DFT results

At the DFT (r2SCAN) level, Lu4Zr2MnCo9Si2 in P-3m1 shows a shear modulus of 68 GPa and a tensile modulus of 174 GPa.